reaction HF + GeH$_{2}$(OH)(GeH$_{3}$) → H$_{2}$O + GeH$_{2}$F(GeH$_{3}$) in aqueous solution, 1 mol dm⁻³ in pure water, undissociated forms, no explicit solvent
functional: ωB97M-V/C-PCM//B3LYP-D4
remark: checked against only a few measurements
free energy of reaction ΔG$_{r}$ (T = 25 °C): -30.1 kJ mol⁻¹